N occupying the oxygen site in a-InGaZnO₄, O site, original bond lengths 1.86 Å (Ga), 1.97 Å (Zn), 2.21 Å (In); r2SCAN (remark: a learned potential made the glass; not checked against measurements, and a related check on crystals missed; one site in one model); reaction energy for filling the oxygen vacancy with ½N₂ (charge state 0 → -1, Fermi level at the CBM, negative if favorable) -0.06 eV; reaction energy for filling the oxygen vacancy with ½N₂ (charge state +2 → -1, Fermi level at the CBM, negative if favorable) 0.14 eV
hydrogenated amorphous silicon nitride (SiN:H) with 20% H (modelled as Si44N62H26), one Ar atom, at one cell's bottleneck, in a ring of 6 Si and 6 N atoms, centred 1.03 Å from the nearest atom of the undisturbed glass, closest contact Ar to H 2.16 Å, at the transition state; r2SCAN+rVV10 (remark: the glass is a bond-switching model); argon partial charge from Bader analysis -0.05 e; Δr_max of the host atoms 1.53 Å; deformation energy of the glass 1.78 eV
Br⁻ formation from gaseous SnHBr by electron-induced ion-pair dissociation, leaving SnH⁺; ωB97M-V//ωB97X-D3(BJ) (remark: not checked against measurements); 0 K thermochemical limit for the reaction 7.27 eV
wurtzite GaN with Y on 4.17% of the cation sites, stress-free, one quasi-random Ga46Y2N48 cell, lowest unconstrained path found for polarization reversal in 48 formula units; r2SCAN+rVV10 (remark: not checked against measurements); transition-state energy for polarization switching, relative to the initial polar state 112.3 meV per formula unit
splitting of the silicon–fluorine bond of SiH₂(SiH₃)–F (a cluster mimicking silicon etched with a halogen) by solvent water with assistance from HF, with 3 extra explicit water molecules and 1 M etchant, via an associative route; ωB97M-V/SMD//B3LYP-D4 (remark: this method missed its lab check); Gibbs energy change ΔG for forming the prereaction complex from the separated reactants at 25 °C 27.2 kJ mol⁻¹; Gibbs free energy of the intermediate (adduct) relative to the separated reactants at 25 °C 29.8 kJ mol⁻¹; ΔG(TS2, Si–F cleavage + 2 H transfers) vs. separated reactants at 25 °C 59.1 kJ mol⁻¹; G(product complex) − G(separated reactants) at 25 °C 44.5 kJ mol⁻¹
clean Ru(0001) surface, reaction EtI → C2H4* + I* + H* (in which further bonds part too; EtI = iodoethane), 1.01 nm² surface unit cell; rev-vdW-DF2//r2SCAN+rVV10 (remark: r2SCAN+rVV10 missed its lab check on barriers; a lower path may exist; a structure isn't fully relaxed; its electronic state is in doubt); activation barrier from the adsorbed state 0.12 eV; energy of the transition state with respect to the separated reactants -1.29 eV
m-phase Hf₀.₅Zr₀.₅O₂ (P21/c), Si dopant at 3.12% of cation sites, non-charge-compensated O vacancies at 1.56% of O sites, fully relaxed, single Zr₁₆Hf₁₅SiO₆₃ SQS; HSE06 on r2SCAN+rVV10 geometries (remark: not checked against measurements); highest occupied level relative to that of the polar Pca2_1 phase, aligned at the anions 1.16 eV; conduction-band offset relative to the polar Pca21 phase (anion-aligned) -0.09 eV
cubic diamond (carbon), substitutional Ag dopant (AgC); r2SCAN with HSE06 band edges (remark: less sure for a partly filled d or f shell; an unsure finite-size correction; the host's gap may be too narrow); (2+/+) thermodynamic transition level above the valence band edge 0.60 eV; (2+/+) thermodynamic transition level below the conduction band edge 4.69 eV
fluorinated monoclinic HfO2(001), with 7.6 bridging F per nm², etch step *HfF2 + HCl(g) → *HfF2-Cl + H (on 1 O) (HCl splitting its H-Cl bond), 1.06 nm² cell; RPBE//r2SCAN+rVV10 (remark: not checked against measurements; the surface is metastable, as it has a lower form); reaction energy from the separated reactants to the product -0.61 eV
dissociative electron attachment to gas-phase PbOCl₂ yielding PbOCl⁻ + Cl; CCSD(T)//ωB97X-D3(BJ) (remark: not checked against measurements); 0 K thermochemical limit for the reaction -1.52 eV
Si (Fd-3m) with Ga on 1.56% of the Si sites (7.7×10²⁰ cm⁻³), periodic array of neutral dopants, at the undoped r2SCAN lattice, no spin-orbit coupling; LAK on r2SCAN geometries (remark: not checked against measurements); hole Fermi energy measured down from the top of the valence band 0.240 eV; E_CBM − EF 1.297 eV
amorphous Al₂O₃ on amorphous In₃GaZn₂O₈, the stack's interface 1; TASK (remark: one small model of the interface; the same calculation in HSE06 missed its lab check); valence band offset, VBM of amorphous In₃GaZn₂O₈ minus VBM of amorphous Al₂O₃ -0.06 eV; conduction band offset (CBO) of amorphous Al₂O₃ relative to amorphous In₃GaZn₂O₈, positive if the Al₂O₃ CBM is higher 4.10 eV
silicon (100) surface in the 2×1 reconstruction with one chlorine atom at each end of every dimer, etch step (*Si)2(*SiCl)Si• + CF4(g) → (*Si)2(*SiCl)SiF + CF3(g) (the dangling bond taking F from CF4), 1.18 nm² supercell; HSE06-D3(BJ)//r2SCAN+rVV10 with a ωB97M-V cluster correction (remark: not checked against measurements); adsorption energy E_ads before reaction (negative = exothermic) -0.12 eV; ΔE (separated reactants → separated products) -0.14 eV; adsorbed product complex energy with respect to the isolated reactants -0.27 eV; energy required to desorb the volatile reaction product 0.13 eV
aqueous cleavage of the Si-O bond of Si(CH2Cl)(OH)2-OSiH3 (a cluster model of a low-k film or a silane's monolayer) by HF, with 3 extra explicit water molecules and 1 M etchant, via an associative route; r2SCAN-D4/SMD//B3LYP-D4 (remark: this method missed its lab check); Gibbs energy of activation at 25 °C taken as the largest increase from the reactants or any preceding minimum 46.4 kJ mol⁻¹; log10 of the pseudo-first-order Eyring rate constant per bond in s⁻¹ at 25 °C and 1 mol/L etchant 4.7
aqueous oxidation of the Si-H bond of Si(SiH3)(CH3)(OH)-H (a cluster model of silicon with carbon) by HO2⁻, 3 extra explicit H2O, [etchant] = 1 M, multistep oxidation pathway; DLPNO-CCSD(T)/CBS//B3LYP-D4 plus ωB97M-V/SMD solvation (remark: this method missed its lab check; no saddle was found, so a constrained structure stands in for it); activation free energy from the separated reactants to the first transition state (Si–O bond formation) at 25 °C 32.2 kJ mol⁻¹
a-GaZnO (Ga:Zn = 1:1), Ga atom (neighbours O at 1.83, 1.88 and 1.90 Å; H at 1.56 Å; nearest metal Zn at 2.95 Å; 1.56 Å from the defect) at an O vacancy holding two H (charge +2; as one H on metal and a hydroxyl; the missing O was bonded to 2 Ga and 2 Zn; nearest metals Ga at 1.8 Å, Zn at 2.6 Å, Zn at 2.9 Å, Ga at 3.0 Å and Zn at 3.1 Å); LAK on r2SCAN geometries (remark: such values missed their lab check; a learned potential made the glass); ⁷¹Ga quadrupolar coupling constant C_Q -25.8 MHz; ηQ 0.08
gas-phase reaction Ru(C2H5)Cp(CO) + SiF(OH)(OSiH3)2 → RuH(OSiF(OSiH3)2)(C2H5)Cp(CO), second reactant: a molecular model of a silanol beside a fluoride; surface modeled: silica; PBE0-D3(BJ)//ωB97X-D3(BJ) (remark: not checked against measurements; a species has a lower, rearranged form); enthalpy change of the reaction at 298 K 22.0 kJ mol⁻¹
W₂N (ditungsten nitride) (#141), hydrogen atoms randomly occupying nitrogen lattice sites, concentration 36% on the nitrogen sublattice, 12.0 per 100 sites overall, frozen ions, orientationally averaged; r2SCAN + Kubo-Greenwood on PBEsol geometries (remark: not checked against measurements); residual electrical resistivity 82.4 μΩ-cm; residual electrical resistivity normalized by defect concentration 6.9 μΩ cm per % of sites
gaseous Ru(C6H6)(tmm), 10 Pa in 100 Pa of N2, tmm: trimethylenemethane; unimolecular rate theory on ωB97M-V//PBE0-D3(BJ) (remark: this method missed its lab check on main-group rates; unsure, as CCSD(T) disagrees); log10 of the upper-bound overall first-order rate of one-step unimolecular decomposition in s⁻¹ at 100 °C -20.0; log10 of the upper-bound overall first-order rate of one-step unimolecular decomposition in s⁻¹ at 200 °C -11.8; log10 of the upper-bound overall first-order rate of one-step unimolecular decomposition in s⁻¹ at 300 °C -6.5; log10 of the upper-bound overall first-order rate of one-step unimolecular decomposition in s⁻¹ at 400 °C -2.8; conservative (lower-bound) decomposition temperature, total one-step unimolecular rate of 0.01 s⁻¹ 425 °C
4H-SiC (P63mc), Pt on Si's site, on the hexagonal site of Si, net spin 0 μB at charge +2 and 1 μB at charge +1; HSE06 (remark: such values missed their lab check); structural relaxation energy of the q = +2 state from the atomic positions of the q = +1 state 0.28 eV; Huang–Rhys factor S for relaxation in charge state +2 from the geometry of charge state +1 4.9; effective phonon frequency ħΩ for charge state +2 in the +2/+1 configuration coordinate diagram 48 meV; structural relaxation energy of the q = +1 state from the atomic positions of the q = +2 state 0.30 eV; Huang–Rhys factor S for relaxation in charge state +1 from the geometry of charge state +2 4.9; effective phonon frequency ħΩ for charge state +1 in the +2/+1 configuration coordinate diagram 50 meV
amorphous indium gallium zinc oxide with an atomic ratio of In:Ga:Zn = 4:2:3, O atom (bonded to 4 In; 2.84 Å from the defect) at interstitial H (charge +1; as a hydroxyl; nearest metals Zn at 2.2 Å, Zn at 2.6 Å, In at 2.6 Å, In at 2.7 Å and In at 2.8 Å); r2SCAN (remark: not checked against measurements; a learned potential made the glass; without the cell's charged background, about 0.2 eV higher per unit of positive charge; with the core hole its sign may differ); initial-state O 1s core-level binding energy shift relative to the O average in the defect-free film 0.35 eV; initial-state ΔBE(O 1s) vs. the same atom without the defect 0.21 eV
initially bare wurtzite ZnO(10-10), after replacing 4.5 O per nm² by 2 F each, reaction O(surface) + F2(g) → 2 F(surface) + 1/2 O2(g), 1.34 nm² cell; r2SCAN+rVV10 (remark: not checked against measurements); mean reaction energy between zero coverage and this coverage -4.75 eV
gaseous MoH(N(CH3)2)3; ωB97X-D3(BJ); dipole moment μ 2.11 D
gas-phase dissociative ionization e⁻ + MoCl2(NMe2) → MoCl(NMe2) + Cl⁺ + 2 e⁻; CCSD(T)//ωB97X-D3(BJ) (remark: not checked against measurements); 0 K thermochemical limit for the reaction 17.17 eV